First-principles data

N12 gives a K dopant on a Sr site (site 2 of 2) in strontium scandium tantalum oxide (Sr$_3$ScTa$_2$O$_9$) [P$\bar{3}$m1] (1-in-6 replacement) an electronic DOS in a window of about ±0.4 eV centered on the Fermi energy of 0.153 states/eV per atom. PBEsol gives a Ni dopant on a Cu site (site 2 of 3) in Pd$_4$AuCu$_3$ intermetallic [P4/mmm] (1-in-12 replacement) an electronic DOS in a window of about ±0.4 eV centered on the Fermi energy of 0.955 states/eV per atom, a spin polarisation of the electronic states near the Fermi level of -7.55 %, a M$_{tot}$ per cell of 1.198 μ_B and a maximum local spin moment of 0.667 μ_B. r2SCAN+rVV10 predicts that nickel arsenide (Ni$_5$As) [C2/m] has an electronic DOS in a window of about ±0.4 eV centered on the Fermi energy of 1.217 states/eV per atom. BEEF-vdW gives a neutral native In interstitial in Ca$_2$Au$_3$InAl$_4$ intermetallic [P$\bar{4}$m2] (30 atoms per supercell) an electronic DOS in a window of about ±0.4 eV centered on the Fermi energy of 0.372 states/eV per atom. HSE06 predicts that Sc6As5Se [C2/m] has an electronic DOS in a window of about ±0.4 eV centered on the Fermi energy of 0.161 states/eV per atom. r2SCAN+rVV10 gives IrCo$_5$Ni intermetallic [I4mm] an electronic DOS in a window of about ±0.4 eV centered on the Fermi energy of 0.928 states/eV per atom, a spin polarisation of the electronic states near the Fermi level of -53.09 % and a maximum local spin moment of 2.006 μ_B. HSE06 gives Ni2Sn3 [P63/mmc] an electronic DOS in a window of about ±0.4 eV centered on the Fermi energy of 0.255 states/eV per atom. r2SCAN+D3(BJ)-ATM+SOC gives an In dopant on a Si site in Ta$_5$B$_2$Si [Fmmm] (1-in-4 replacement) an electronic DOS in a window of about ±0.4 eV centered on the Fermi energy of 0.351 states/eV per atom. r2SCAN+rVV10 gives Mo$_4$Cr$_3$ intermetallic [P6/mmm] an electronic DOS in a window of about ±0.4 eV centered on the Fermi energy of 0.889 states/eV per atom. HSE06 gives Ga substituting for Sn in Au5Ag5Sn2 [C2/m] (1 in 6) an electronic DOS in a window of about ±0.4 eV centered on the Fermi energy of 0.245 states/eV per atom. r2SCAN gives Zn substituting for Bi in Y2BiO2 [I4/mmm] (1 in 5) an electronic DOS in a window of about ±0.4 eV centered on the Fermi energy of 0.174 states/eV per atom. r2SCAN gives a Cd dopant on an In site (site 1 of 2) in Sc$_{12}$In$_3$Sn intermetallic [P4/mmm] (1-in-6 replacement) an electronic DOS in a window of about ±0.4 eV centered on the Fermi energy of 1.448 states/eV per atom. LDA predicts that Mo substituting for Fe (site 2 of 5) in MnFe5PdNi3 [P4mm] (20% Mo) has an electronic DOS in a window of about ±0.4 eV centered on the Fermi energy of 1.230 states/eV per atom, a spin polarisation of the electronic states near the Fermi level of -17.38 %, a M$_{tot}$ per cell of 14.54 μ_B and a maximum local spin moment of 2.676 μ_B. HSE06 predicts that Ge substituting for Al (site 2 of 2) in La12AgAl3 [P4/mmm] (1 in 6) has an electronic DOS in a window of about ±0.4 eV centered on the Fermi energy of 1.005 states/eV per atom. BLYP gives NiAg$_2$Cu$_4$ intermetallic [Cm] an electronic DOS in a window of about ±0.4 eV centered on the Fermi energy of 0.435 states/eV per atom. r2SCAN+rVV10 predicts that Nb$_6$Mo$_5$Co intermetallic [C2/m] has an electronic DOS in a window of about ±0.4 eV centered on the Fermi energy of 0.635 states/eV per atom. WC predicts that titanium vanadium silicide (TiV$_2$Si$_6$) [C222] has an electronic DOS in a window of about ±0.4 eV centered on the Fermi energy of 0.381 states/eV per atom. r2SCAN gives yttrium ruthenium nickel phosphide (Y$_2$RuNi$_3$P$_4$) [P$\bar{4}$m2] an electronic DOS in a window of about ±0.4 eV centered on the Fermi energy of 0.410 states/eV per atom. HSE06 predicts that neutral antisite Ti on the W sublattice in titanium tungsten tantalum carbide (Ti$_2$WTa$_2$C$_5$) [R3m] (40 atoms per supercell) has an electronic DOS in a window of about ±0.4 eV centered on the Fermi energy of 0.204 states/eV per atom. LDA (VWN) predicts that a Mn dopant on a Ru site in Ti$_3$Ru$_2$Fe intermetallic [P4/mmm] (25% Mn doping) (remark: doubtful: the average over energy may be far from the value at the Fermi level itself, and can even change the other way) has an electronic DOS in a window of about ±0.4 eV centered on the Fermi energy of 0.511 states/eV per atom. HSE06 gives a Sr dopant on a Ba site in Ba$_2$AuGa$_3$Al$_4$ intermetallic [P$\bar{4}$m2] (1-in-8 replacement) an electronic DOS in a window of about ±0.4 eV centered on the Fermi energy of 0.274 states/eV per atom. HSEsol gives Ti2TaNbC2 [P3m1] an electronic DOS in a window of about ±0.4 eV centered on the Fermi energy of 0.518 states/eV per atom. LDA gives zirconium vanadium carbide (Zr$_3$V$_3$C) [Fd$\bar{3}$m] an electronic DOS in a window of about ±0.4 eV centered on the Fermi energy of 1.266 states/eV per atom. PBEsol gives Pd$_{18}$Tl$_2$In$_{25}$ intermetallic [Cm] (intermediate pair) an electronic DOS in a window of about ±0.4 eV centered on the Fermi energy of 0.277 states/eV per atom. PBEsol gives a neutral Se vacancy in RbVSe2 [Fddd] (32-atom cell) an electronic DOS in a window of about ±0.4 eV centered on the Fermi energy of 0.584 states/eV per atom, a spin polarisation of the electronic states near the Fermi level of 3.63 %, a M$_{tot}$ per cell of 7.074 μ_B and a maximum local spin moment of 1.731 μ_B. LDA gives a Ga dopant on a Si site (site 1 of 2) in TiMo$_2$Si$_2$C$_5$ [P3m1] (1-in-8 replacement) an electronic DOS in a window of about ±0.4 eV centered on the Fermi energy of 0.496 states/eV per atom. HSE06 predicts that CaMgSn intermetallic [Pnma] has an electronic DOS in a window of about ±0.4 eV centered on the Fermi energy of 0.099 states/eV per atom. LAK gives an Y dopant on an In site (6-fold site) in Ni$_2$In$_3$ intermetallic [P$\bar{3}$m1] (16.7% Y doping) an electronic DOS in a window of about ±0.4 eV centered on the Fermi energy of 0.402 states/eV per atom. BEEF-vdW gives L12 Ag$_3$In (remark: doubtful) an electronic DOS in a window of about ±0.4 eV centered on the Fermi energy of 0.357 states/eV per atom. HSE06+D3(BJ) predicts that a neutral S vacancy (site 3 of 6) in Mo$_3$VS$_6$Se$_2$ [P3m1] (36 atoms per supercell) has an electronic DOS in a window of about ±0.4 eV centered on the Fermi energy of 0.076 states/eV per atom, a spin polarisation of the electronic states near the Fermi level of 18.62 %, a M$_{tot}$ per cell of 3.099 μ_B and a maximum local spin moment of 1.124 μ_B. r2SCAN+rVV10 predicts that Ti6CoGa2 [P-62m] has an electronic DOS in a window of about ±0.4 eV centered on the Fermi energy of 1.091 states/eV per atom. r2SCAN predicts that neutral antisite Nb on the Zr sublattice (site 1 of 2) in zirconium niobium nitride (Zr$_3$Nb$_2$N$_5$) [C2/m] (30 atoms per supercell) has an electronic DOS in a window of about ±0.4 eV centered on the Fermi energy of 0.301 states/eV per atom.